First-principles data

Compound  System  Theory  Remark  Result
hydroxylated α-Al2O3(0001) surface with 15.3 bridging OH groups per nm²  surface O atom (bonded to H and 2 Al, and to Co of the adsorbate; donating an H bond to O; 0.1 Å above the adsorbate-free surface's top heavy atom; one of 2 alike) beside the adsorbed product of the step O-H* + CoCp2 → O-Co(C5H5)* + CpH, adsorbed at an areal density of 0.73/nm²  r²SCAN+rVV10  the program warned about the relaxation's electronic state; the product may have lower forms  bond distance R(O–H) 0.97 Å; O-Al bond length (min) 1.83 Å; maximum bond distance r_max(O–Al) 2.02 Å; O(surface)-Co(adsorbate) bond distance 2.22 Å; H···O distance of the donated hydrogen bond 1.97 Å
(-111)-oriented monoclinic HfO2 with a hydroxylated surface holding 2.3 terminal OH, 2.3 bridged OH and 2.3 H2O per square nanometre  O atom (bonded to H and C, and to Hf of the surface; donating an H bond to O) of intact adsorbed iPrOH, adsorbed at an areal density of 0.76/nm²  r²SCAN+rVV10  -  bond distance R(O–H) 0.99 Å; bond distance R(O–C) 1.45 Å; O–Hf bond length to the surface 2.31 Å; H···O distance of the donated hydrogen bond 1.75 Å; vertical distance above the highest heavy atom of the adsorbate-free surface 0.3 Å
InGaZnO4 (amorphous, 6.9 surface OH per nm²)  surface O atom (bonded to H and In, and to Zn of the adsorbate; donating an H bond to O; 2.1 Å below the adsorbate-free surface's top heavy atom) beside the adsorbed product of the step O-H* + O-ZnEt* → (O)2Zn* + C2H6 (earlier: ZnEt2 binds at O-H and loses Et as C2H6), adsorbed at an areal density of 0.86/nm²  r²SCAN+rVV10  one small patch, and a learned potential made the glass; the surface is metastable, as it has a lower form; the product may have lower forms  bond distance R(O–H) 0.99 Å; bond distance R(O–In) 2.30 Å; O(surface)-Zn(adsorbate) bond distance 1.86 Å; H···O distance of the donated hydrogen bond 1.65 Å
a-SiO2 carrying 2.1 trimethylsilyloxy groups and 2.1 OH per square nanometre  O atom (in C5H8O2; bonded to H and C; donating an H bond to O) of reacted acetylacetone (enol) (turned into C6H11O2 (with CH3 from the slab, on Si)), adsorbed at an areal density of 0.69/nm²  r²SCAN+rVV10  one small patch, and a learned potential made the glass; the surface is metastable, as it has a lower form; other products may be lower  bond distance R(O–H) 0.98 Å; bond distance R(O–C) 1.36 Å; H···O distance of the donated hydrogen bond 1.82 Å; vertical distance above the highest heavy atom of the adsorbate-free surface 1.6 Å